DFT results

1. La2(CN2)3 (space group C2/m): r2SCAN bulk modulus B 89 GPa